Simulation summary

[GGA-PBEsol] diffusive transport of oxygen along the Rh(111)/TiN(111) coincidence interface (TiN terminated by Ti), 16:13 supercell match, relative rotation 13.9°, with the strain (-0.4% and -0.4%) applied to TiN (remark: the same calculation in r2SCAN missed its lab check; an idealized interface): oxygen interstitial migration energy in the [-101] direction = 1.29 eV, oxygen interstitial migration energy in the [1-21] direction = 1.29 eV
[RPBE] O diffusion along the Σ5(210)[001] symmetric tilt GB in bcc Mo (remark: the same calculation in r2SCAN missed its lab check): oxygen interstitial migration energy in the [001] direction = 0.73 eV, oxygen interstitial migration energy in the [1-20] direction = 1.59 eV
[r2SCAN+rVV10] O diffusion along the coincidence interface of Rh(111) with two sheets of graphene, 13:16 surface unit cell match, twist angle 13.9°, graphene strain -1.6% and -1.6% (remark: the same calculation in r2SCAN missed its lab check; an idealized interface): oxygen interstitial migration energy in the [-101] direction = 0.82 eV, oxygen interstitial migration energy in the [1-21] direction = 0.82 eV